{"formula": "TlInCdGeSe4", "sg": "I222", "xc": "HSE06", "E_f [eV atom⁻¹]": -0.46}